compound  space group  method  remark  E_form [eV/atom]  expt.
CuAgSe4O10  P-1  vdW-DF2  -  -0.78  -
ordered Sn₀.₅Ge₀.₅S₀.₂₅Se₀.₇₅  R3m, #160  GGA-PBEsol  doubtful: it relaxed to a cell whose proportions differ from the given one's by over 8%  -0.34  -
RaAs2O6  P-31m  r²SCAN  -  -1.88  -
Sn₂SiC  P3m1, #156  GGA-PBEsol  -  0.42  -
Rb₂HfCl₂I₄  C2/m, #12  LAK  doubtful: it includes the strain energy of another functional's geometry  -1.80  -
MgGa₂Te₃Se  P1, #1  r²SCAN  -  -0.67  -
RuAl₃  C2/c, #15  HSE  -  -0.46  -
Ta3Al5  Cmmm  SevenNet-0 (machine-learned potential)  -  -0.32  -
TaW4  I4/m  MACE-MPA-0 (machine-learned potential)  -  -0.07  -
Pb₂Fe₂OS₂F₂  I4/mmm, #139  GGA-PBEsol  -  -1.13  -
ScTiPd₂  P4/mmm, #123  r²SCAN+rVV10  -  -0.68  -
Ga3AlNAs3  Pmm2  vdW-DF3-opt1  doubtful: it includes the strain energy of another functional's geometry  -0.35  -
Nb₃Pd  Pm3̄n, #223  LAK  -  -0.12  -
IrSnSe₄  C2/m, #12  rVV10  -  -0.28  -
In₄Al₂NAs₅  Pm, #6  GGA-PBEsol  -  -0.16  -
ZrAgAu  I4mm, #107  HSE  -  -0.34  -
Cs2K2Cd4AsP3  Cm  vdW-DF2  doubtful: it includes the strain energy of another functional's geometry  -0.49  -
Hf₂BTe  R3̄m, #166  GGA-PBEsol  -  -0.74  -
ZnHfN₂  R3̄m, #166  RPA@r²SCAN  -  -1.04  -
Cs₂VOF₅  I4mm, #107  r²SCAN+D3(BJ)-ATM  -  -3.09  -
SnBi2Te4  R-3m  PET-OMat-S (machine-learned potential)  doubtful: it includes the strain energy of another functional's geometry  -0.25  formation enthalpy = -170.5 kJ/mol, or -0.2524 eV/atom (298 K, EMF)
Pd₅Al₃  Cmmm, #65  GGA-PBEsol  -  -0.81  -
WCu  P6₃/mmc, #194  HSE  -  1.40  -
Mo₃Ni  Cmmm, #65  r²SCAN+rVV10  -  0.07  -